Calculated properties

Calculations on B2 ScRu (uniaxial [110] strain of +3%, laterally clamped) with PBE (remark: without LO-TO splitting) yield a highest Γ-point phonon frequency of 203 1/cm.
Calculations on InGaSe3 (P63/mmc) (on the lattice of InGaS3) with WC (remark: doubtful) yield an electronic density of states near the Fermi level (within about 0.2 eV) of 0.022 states/eV per atom.